DFT results

formula	space group	case	theory	remark	result
RhAgCu4	Cm	-	GGA-PBEsol	-	calculated band-gap energy 0.00 eV
VRuSi	F$\bar{4}$3m	-	GGA-PBEsol	-	volume per atom 15.1 Å³ per atom
zirconium nitride chloride	-	two-dimensional (2D) nanosheet, -0.75% uniaxial strain in its plane, at right angles to a shortest lattice vector	PBE0@PBE	-	ionisation energy 7.73 eV
tin monoxide	-	two-dimensional (2D) nanosheet, +4% uniaxial strain in its plane, at right angles to a shortest lattice vector	HSE06@PBE	-	calculated lowest direct band-gap energy E$_{dir}$ 3.495 eV
shandite-type Co$_3$InSnS$_2$	-	+3% biaxial strain in the (11-20) plane	GW (G0W0 from PBE)	-	calculated band-gap energy 0.48 eV
SO2	P41212	-	GGA-PBEsol	doubtful	hole effective mass m$_h$* harmonically averaged over directions 1.891 m_0
cobalt monoboride	Pnma	+2.4% uniaxial strain along [010]	PET-OMat-S (machine-learned potential)	-	E$_{strain}$ 5.034 meV/atom; tension-positive uniaxial stress 8.405 GPa
SnHgSeTe	Pmm2	-	GGA-PBEsol	-	formation energy from the elements -0.20 eV per atom
Sc$_3$GaO$_6$	R$\bar{3}$	-	GGA-PBE	-	E − E(R3 ordering) -5.307 meV/atom
PtPdSi	F-43m	-	GGA-PBE	-	formation energy from the elements -0.66 eV per atom
Ga4Se3S	P3m1	-	rev-vdW-DF2	-	volume per atom 24.1 Å³ per atom
TaMo$_3$	Cmmm	-	GGA-PBEsol	-	volume per atom 15.9 Å³ per atom
manganese(III) chloride	P3$_2$12	-	PBE0	not the ground state	calculated band-gap energy 2.29 eV
V2CoIrSi8	R3m	-	PET-OMat-S (machine-learned potential)	-	bulk elastic modulus 140 GPa
LuRhCo	Imma	+3% biaxial strain in the (001) plane	PW91	-	calculated band-gap energy 0.00 eV
1T-SnSe2	P-3m1	-2.25% uniaxial strain along [1-100], other dimensions held	LDA	-	wavenumber of the lowest-lying optical phonon at the Brillouin zone centre (negative if imaginary) 129.7 cm-1